| Formula | Symmetry | Case | Functional | Remark | Result |
|---|---|---|---|---|---|
| Ni2Zn3Ge | Fd-3m | Fe substituting for Ni, 1 in 8 | BEEF-vdW | doubtful | net spin moment of the cell 2.169 μB |
| Mo2CoNi | I4/mmm | neutral Mo-on-Co antisite (Mo_{Co}), 32-atom supercell, elemental reference states | SevenNet-l3i5 (machine-learned potential) | - | formation energy 0.2 eV |